Relaxed structures from a DFT study of interstitial Cu at the P core of the 90° Shockley partial in InP (F-43m)

They can include metastable forms and reference structures, such as a clean host or a free molecule. Learned potentials proposed many of the starting structures, and made any amorphous part.

The defect in the dipole's cell (CuIn288P288, charge -3), relaxed in r2SCAN:
577
Lattice="20.4103 -20.5032 0.021 22.9027 20.5032 -0.0398 0 0 16.707" pbc="T T T"
P 21.235 -17.522 0.033
In 23.623 -16.654 0.026
P 16.259 -14.123 0.021
P 23.516 -14.096 0.011
In 18.674 -13.259 0.018
P 11.411 -10.711 0.023
P 18.662 -10.694 0.01
P 21.121 -7.276 0
In 8.956 -6.38 0.019
P 37.68 -3.889 0.023
P 8.861 -3.822 0.022
In 3.987 -2.985 0.02
P 39.694 -0.441 -0.011
In 37.181 0.337 0.008
In 8.199 0.406 0.038
P 36.834 2.906 0
P 29.3 2.976 -0.013
In 31.807 3.753 0.047
In 39.245 3.809 -0.009
P 31.854 6.346 0.017
P 17.442 6.443 -0.014
P 24.594 6.416 -0.017
In 34.295 7.189 -0.004
In 27.018 7.264 -0.01
P 19.841 9.84 -0.021
P 27.051 9.828 -0.014
In 15.042 10.654 0.001
In 22.239 10.692 -0.02
In 29.474 10.674 -0.001
P 15.003 13.19 0.034
P 22.194 13.244 -0.018
P 29.444 13.24 -0.015
In 17.376 14.08 -0.011
In 24.595 14.1 -0.02
P 24.484 16.653 -0.02
In 19.623 17.519 -0.01
In 33.119 -2.982 0.07
P 3.607 -0.442 0.094
In 1.199 0.433 0.06
P 33.647 -0.538 0.205
In 14.535 0.596 0.192
In 12.053 0.599 1.467
P 12.751 -3.733 1.931
In 12.67 -6.315 2.032
In 29.606 -3.014 2.042
P 29.921 -0.479 2.002
P 11.423 3.042 2.014
In 6.764 3.905 2.038
In 13.785 3.947 2.039
In 9.073 7.298 2.024
P 17.616 -17.523 2.11
In 20.018 -16.66 2.113
P 19.908 -14.101 2.101
P 27.091 -14.052 2.067
In 15.006 -13.301 2.112
In 22.312 -13.245 2.096
P 15.027 -10.711 2.099
P 22.281 -10.688 2.088
P 29.458 -10.667 2.064
In 31.872 -9.869 2.066
In 10.215 -9.791 2.113
In 17.45 -9.842 2.1
In 24.681 -9.819 2.084
P 17.505 -7.272 2.101
P 24.712 -7.268 2.078
P 31.862 -7.341 2.058
P 10.233 -7.197 2.104
In 19.931 -6.415 2.092
In 27.116 -6.414 2.068
In 34.228 -6.425 2.141
P 20.074 -3.855 2.097
P 27.205 -3.865 2.059
P 5.241 -3.82 2.12
In 22.498 -2.975 2.081
In 7.661 -2.92 2.15
In 15.273 -2.939 2.057
In 36.531 -2.919 2.111
P 15.891 -0.451 2.11
P 36.028 -0.453 2.113
P 22.842 -0.429 2.09
In 18.26 0.42 2.098
In 40.885 0.424 2.059
In 25.26 0.459 2.068
P 33.013 2.827 2.148
P 4.405 2.979 2.087
P 18.499 2.976 2.071
P 25.666 3 2.076
In 35.529 3.632 2.106
In 28.129 3.84 2.086
In 20.89 3.855 2.074
P 35.498 6.267 2.08
P 21 6.413 2.068
P 28.223 6.409 2.084
P 13.84 6.48 2.067
In 30.672 7.222 2.116
In 16.245 7.271 2.072
In 23.403 7.28 2.071
P 16.248 9.811 2.079
P 23.437 9.839 2.071
P 30.702 9.811 2.088
In 18.636 10.677 2.069
In 25.848 10.699 2.074
P 18.59 13.221 2.067
P 25.819 13.259 2.073
In 20.972 14.095 2.066
In 28.235 14.123 2.077
P 20.859 16.643 2.061
In 23.239 17.51 2.06
P 22.896 20.058 2.063
P 34.179 -3.897 2.213
In 32.394 0.269 2.246
In 4.825 0.435 2.162
P 7.274 -0.378 2.265
P 12.317 -0.426 3.852
In 37.396 0.385 4.018
In 30.667 -6.571 4.147
P 30.646 -4.059 4.108
In 26.084 -2.978 4.147
In 11.646 -2.893 4.09
In 28.82 0.412 4.067
P 14.916 2.971 4.113
P 7.881 3.109 4.148
In 17.306 3.828 4.15
In 10.27 3.948 4.115
P 10.261 6.489 4.114
P 21.23 -17.519 4.201
In 23.627 -16.661 4.195
P 16.288 -14.101 4.193
P 23.509 -14.105 4.184
In 18.699 -13.247 4.189
In 25.903 -13.245 4.171
P 11.417 -10.703 4.197
P 18.678 -10.686 4.183
P 25.857 -10.695 4.169
In 28.256 -9.86 4.156
In 13.827 -9.79 4.176
In 21.089 -9.83 4.177
P 21.136 -7.273 4.173
P 28.251 -7.324 4.156
P 13.855 -7.2 4.155
In 16.302 -6.378 4.185
In 23.543 -6.4 4.165
In 9.037 -6.253 4.196
P 37.725 -3.889 4.16
P 16.416 -3.813 4.192
P 23.674 -3.846 4.162
P 9.077 -3.645 4.205
In 3.952 -2.987 4.194
In 18.88 -2.975 4.18
P 3.562 -0.443 4.191
P 19.303 -0.439 4.243
P 26.409 -0.433 4.151
P 39.825 -0.441 4.188
In 1.148 0.431 4.185
In 14.71 0.397 4.188
In 21.718 0.443 4.199
P 29.338 2.944 4.172
P 36.894 2.94 4.18
P 22.06 2.991 4.165
In 31.866 3.698 4.246
In 39.289 3.837 4.159
In 24.48 3.87 4.16
P 31.876 6.308 4.208
P 17.408 6.384 4.155
P 24.602 6.431 4.16
In 34.304 7.201 4.16
In 12.659 7.303 4.155
In 19.8 7.256 4.155
In 27.024 7.293 4.162
P 12.646 9.838 4.153
P 19.828 9.809 4.153
P 27.076 9.861 4.16
In 15.052 10.649 4.162
In 22.222 10.684 4.157
In 29.504 10.729 4.164
P 15.028 13.181 4.172
P 22.18 13.238 4.155
P 29.515 13.311 4.158
In 17.399 14.077 4.155
In 24.579 14.098 4.157
P 24.456 16.652 4.155
In 19.67 17.514 4.157
In 32.955 -3.1 4.311
In 8.386 0.594 4.389
P 32.273 -0.618 4.891
In 10.862 0.593 5.658
P 30.253 -0.624 5.918
P 36.293 -0.464 6.136
P 29.455 -10.671 6.249
In 27.121 -6.429 6.247
P 27.208 -3.878 6.238
In 29.618 -3.107 6.186
In 36.535 -3.016 6.229
In 25.313 0.463 6.246
P 11.435 3.044 6.178
P 18.466 2.975 6.249
P 25.673 3.009 6.245
In 20.87 3.847 6.245
In 13.823 3.868 6.218
In 28.125 3.857 6.224
P 13.835 6.422 6.228
P 20.989 6.406 6.245
P 28.225 6.422 6.248
In 9.071 7.289 6.215
In 16.232 7.25 6.24
In 23.393 7.275 6.243
P 16.247 9.792 6.241
P 23.431 9.833 6.244
In 18.636 10.662 6.241
In 25.841 10.69 6.245
P 18.6 13.207 6.235
P 25.809 13.248 6.242
In 20.98 14.094 6.247
In 28.223 14.105 6.238
P 17.623 -17.512 6.301
In 20.029 -16.657 6.294
P 19.912 -14.097 6.283
P 27.087 -14.059 6.274
In 15.066 -13.238 6.278
In 22.316 -13.245 6.275
P 15.051 -10.665 6.264
P 22.283 -10.686 6.268
In 31.861 -9.856 6.267
In 10.22 -9.791 6.284
In 17.474 -9.822 6.269
In 24.682 -9.818 6.254
P 17.526 -7.261 6.259
P 24.714 -7.266 6.255
P 31.852 -7.323 6.264
P 10.233 -7.197 6.284
In 34.253 -6.51 6.283
In 19.949 -6.408 6.261
In 12.669 -6.314 6.267
P 34.21 -3.979 6.325
P 20.094 -3.853 6.254
P 5.219 -3.846 6.269
P 12.738 -3.728 6.272
In 22.519 -2.976 6.253
In 7.628 -2.927 6.27
In 15.239 -2.92 6.303
P 7.018 -0.436 6.314
P 22.907 -0.435 6.261
In 4.654 0.428 6.305
In 18.086 0.432 6.318
In 40.926 0.443 6.281
P 33.239 2.904 6.34
P 4.389 2.986 6.27
In 35.662 3.816 6.267
In 6.76 3.894 6.262
P 35.557 6.388 6.26
In 30.669 7.251 6.261
P 30.7 9.831 6.254
P 20.869 16.646 6.25
In 23.25 17.521 6.252
P 22.945 20.075 6.272
P 15.631 -0.381 6.42
In 33.923 0.397 6.55
P 10.585 -0.441 8.028
P 26.603 -0.423 8.242
In 29.1 0.438 8.151
In 25.9 -13.192 8.348
P 25.874 -10.646 8.346
In 28.279 -9.808 8.335
P 28.3 -7.261 8.34
P 13.892 -7.241 8.333
In 23.55 -6.392 8.346
In 30.706 -6.432 8.35
P 30.758 -3.88 8.326
P 37.709 -3.918 8.315
P 16.478 -3.849 8.346
P 23.696 -3.834 8.34
In 18.923 -2.989 8.35
In 26.114 -2.956 8.325
In 11.274 -2.911 8.264
P 19.343 -0.454 8.343
In 21.747 0.443 8.335
In 37.326 0.386 8.284
P 7.935 2.983 8.328
P 22.053 2.993 8.334
P 29.393 2.984 8.277
P 14.996 3.107 8.331
In 10.293 3.901 8.277
In 17.369 3.908 8.34
In 24.473 3.867 8.326
P 10.254 6.447 8.297
P 17.436 6.448 8.336
P 24.589 6.425 8.334
P 31.881 6.364 8.346
In 12.654 7.264 8.315
In 19.826 7.291 8.335
In 27.013 7.271 8.335
P 12.645 9.803 8.325
P 19.84 9.838 8.335
P 27.049 9.833 8.337
In 15.053 10.611 8.332
In 22.238 10.694 8.335
In 29.471 10.683 8.341
P 15.027 13.143 8.344
P 22.198 13.245 8.333
P 29.443 13.247 8.335
In 17.398 14.043 8.32
In 24.598 14.103 8.335
P 24.489 16.657 8.332
In 19.651 17.497 8.335
P 21.238 -17.515 8.385
In 23.628 -16.649 8.378
P 16.282 -14.092 8.377
P 23.519 -14.091 8.365
In 18.698 -13.241 8.372
P 11.42 -10.691 8.382
P 18.677 -10.677 8.363
In 13.84 -9.814 8.36
In 21.091 -9.822 8.357
P 21.139 -7.261 8.354
In 8.956 -6.378 8.373
In 16.331 -6.403 8.352
P 8.86 -3.82 8.375
In 3.992 -2.983 8.373
P 3.615 -0.44 8.445
P 39.751 -0.449 8.367
In 1.21 0.44 8.398
In 8.199 0.406 8.39
P 36.891 2.934 8.366
In 31.895 3.779 8.366
In 39.297 3.847 8.352
In 34.318 7.216 8.36
In 33.177 -3.14 8.48
In 14.528 0.598 8.551
P 33.877 -0.682 8.916
In 12.048 0.598 9.824
P 35.809 -0.62 10.099
P 12.751 -3.73 10.286
P 29.958 -0.459 10.343
P 27.086 -14.053 10.422
P 22.29 -10.677 10.444
P 29.444 -10.672 10.423
In 31.851 -9.876 10.431
In 24.69 -9.808 10.439
P 24.725 -7.255 10.433
P 31.831 -7.346 10.438
In 19.942 -6.407 10.444
In 27.129 -6.397 10.426
In 12.672 -6.311 10.389
P 20.096 -3.846 10.446
P 27.237 -3.845 10.417
In 36.496 -3.104 10.395
In 22.526 -2.966 10.427
In 29.648 -3.007 10.426
In 15.274 -2.936 10.412
P 22.933 -0.425 10.408
In 25.389 0.442 10.35
In 40.948 0.479 10.397
P 4.403 2.979 10.442
P 11.42 3.041 10.369
P 18.497 2.983 10.426
P 25.689 2.995 10.395
In 28.148 3.821 10.386
In 6.762 3.904 10.392
In 13.782 3.946 10.395
In 20.889 3.861 10.428
P 35.512 6.263 10.443
P 20.997 6.418 10.426
P 28.232 6.396 10.408
P 13.839 6.478 10.422
In 30.668 7.244 10.435
In 9.067 7.293 10.38
In 16.245 7.267 10.428
In 23.401 7.282 10.427
P 16.247 9.806 10.432
P 23.436 9.84 10.427
P 30.7 9.827 10.427
In 18.635 10.671 10.425
In 25.848 10.697 10.428
P 18.592 13.217 10.419
P 25.819 13.258 10.429
In 20.979 14.082 10.42
In 28.235 14.121 10.432
P 20.87 16.634 10.413
In 23.249 17.509 10.414
P 22.926 20.061 10.414
P 17.637 -17.491 10.48
In 20.046 -16.641 10.473
P 19.919 -14.086 10.461
In 15.016 -13.288 10.465
In 22.324 -13.234 10.452
P 15.033 -10.701 10.455
In 10.218 -9.784 10.471
In 17.457 -9.834 10.453
P 17.515 -7.264 10.454
P 10.234 -7.191 10.46
In 34.25 -6.61 10.479
P 5.242 -3.821 10.475
In 7.661 -2.92 10.505
P 15.891 -0.448 10.465
In 4.83 0.436 10.515
In 18.259 0.426 10.453
P 33.007 2.9 10.501
In 35.547 3.628 10.459
P 34.2 -4.112 10.556
P 7.277 -0.378 10.618
In 32.337 0.397 10.609
P 12.316 -0.426 12.209
Cu 35.343 -0.425 12.277
In 11.646 -2.892 12.446
P 23.514 -14.099 12.541
In 18.701 -13.241 12.55
In 25.907 -13.235 12.528
P 18.678 -10.682 12.538
P 25.863 -10.682 12.526
In 13.826 -9.792 12.535
In 21.091 -9.826 12.533
In 28.261 -9.835 12.516
P 21.14 -7.269 12.527
P 28.261 -7.294 12.518
P 13.857 -7.202 12.509
In 30.664 -6.487 12.528
In 16.304 -6.378 12.538
In 23.548 -6.393 12.521
P 30.672 -3.959 12.53
P 37.71 -3.881 12.502
P 16.422 -3.813 12.542
P 23.689 -3.84 12.513
In 18.888 -2.973 12.524
In 26.104 -2.967 12.513
P 39.92 -0.465 12.506
P 3.572 -0.446 12.546
P 26.452 -0.424 12.483
In 1.166 0.437 12.541
In 14.71 0.398 12.543
In 21.759 0.435 12.513
In 28.877 0.446 12.481
P 14.918 2.972 12.468
P 22.074 2.987 12.505
P 29.312 2.985 12.503
P 7.88 3.107 12.503
In 17.306 3.834 12.507
In 10.268 3.946 12.47
In 24.499 3.854 12.495
In 39.301 3.869 12.531
P 17.406 6.391 12.517
P 24.611 6.418 12.504
P 31.855 6.376 12.538
P 10.26 6.486 12.469
In 34.303 7.196 12.525
In 12.656 7.3 12.51
In 19.799 7.261 12.515
In 27.036 7.273 12.502
P 12.646 9.833 12.506
P 19.823 9.817 12.516
P 27.08 9.846 12.508
In 15.06 10.62 12.533
In 22.221 10.681 12.515
In 29.504 10.723 12.517
P 22.177 13.236 12.517
P 29.514 13.307 12.512
In 17.393 14.075 12.504
In 24.578 14.093 12.513
P 24.456 16.648 12.512
In 19.669 17.468 12.509
P 21.238 -17.515 12.563
In 23.635 -16.655 12.553
P 16.282 -14.083 12.555
P 11.418 -10.707 12.551
In 9.036 -6.253 12.552
P 9.076 -3.644 12.561
In 33.057 -3.155 12.619
In 3.953 -2.991 12.551
P 19.332 -0.439 12.579
P 36.902 2.936 12.56
In 31.799 3.796 12.589
P 15.037 13.145 12.559
P 33.192 -0.658 12.676
In 8.384 0.593 12.745
In 37.644 0.487 12.848
In 10.861 0.593 14.015
P 36.075 -0.518 14.529
P 11.437 3.044 14.532
P 19.907 -14.102 14.64
P 27.087 -14.06 14.628
In 15.004 -13.296 14.643
In 22.313 -13.246 14.631
P 15.027 -10.709 14.618
P 22.282 -10.686 14.623
P 29.453 -10.671 14.602
In 31.857 -9.85 14.614
In 10.218 -9.794 14.638
In 17.451 -9.847 14.625
In 24.681 -9.811 14.61
P 17.514 -7.281 14.612
P 24.714 -7.259 14.611
P 31.848 -7.321 14.614
P 10.233 -7.2 14.636
In 19.938 -6.419 14.612
In 27.119 -6.398 14.608
In 12.669 -6.317 14.621
P 5.218 -3.852 14.626
P 20.085 -3.863 14.601
P 27.221 -3.849 14.609
P 12.74 -3.73 14.625
In 22.51 -2.985 14.598
In 29.623 -2.977 14.62
In 36.558 -3.001 14.612
In 7.626 -2.929 14.625
P 22.897 -0.444 14.598
P 29.952 -0.444 14.588
In 25.303 0.455 14.574
P 4.391 2.985 14.627
P 18.476 2.973 14.598
P 25.667 3 14.595
In 35.498 3.646 14.64
In 20.884 3.84 14.591
In 6.761 3.894 14.618
In 13.825 3.867 14.572
In 28.116 3.852 14.6
P 35.497 6.275 14.611
P 13.837 6.421 14.581
P 20.996 6.401 14.596
P 28.221 6.418 14.602
In 9.07 7.29 14.568
In 16.233 7.256 14.607
In 23.404 7.264 14.593
In 30.661 7.251 14.632
P 16.244 9.8 14.626
P 23.434 9.824 14.597
P 30.697 9.832 14.612
In 18.628 10.681 14.601
In 25.846 10.678 14.596
P 18.58 13.231 14.604
P 25.809 13.238 14.595
In 20.97 14.092 14.608
In 28.223 14.097 14.594
P 20.856 16.644 14.617
In 23.242 17.512 14.607
P 22.963 20.069 14.621
P 17.617 -17.529 14.657
In 20.023 -16.662 14.652
In 34.246 -6.496 14.657
P 34.224 -3.99 14.701
In 15.242 -2.921 14.653
P 7.017 -0.438 14.671
In 4.654 0.427 14.664
In 18.102 0.428 14.655
In 40.952 0.424 14.674
P 32.988 2.859 14.659
P 15.643 -0.382 14.768
In 32.443 0.283 14.875
P 10.585 -0.442 16.383
In 11.275 -2.913 16.617
In 28.807 0.442 16.644
In 10.295 3.903 16.63
P 10.257 6.449 16.649
In 25.896 -13.197 16.701
P 25.869 -10.653 16.699
In 13.829 -9.83 16.711
In 21.076 -9.835 16.71
In 28.273 -9.815 16.688
P 13.887 -7.253 16.685
P 28.286 -7.273 16.69
In 16.324 -6.412 16.704
In 23.53 -6.406 16.7
In 30.689 -6.439 16.695
P 16.473 -3.857 16.697
P 23.655 -3.85 16.698
P 30.75 -3.908 16.686
In 18.917 -2.997 16.698
In 26.063 -2.97 16.685
P 19.337 -0.462 16.69
P 26.387 -0.426 16.686
In 21.74 0.438 16.676
P 7.938 2.983 16.682
P 22.056 2.986 16.687
P 15 3.107 16.683
In 17.376 3.902 16.691
In 24.479 3.856 16.688
In 12.658 7.267 16.665
In 19.831 7.291 16.684
P 12.649 9.804 16.667
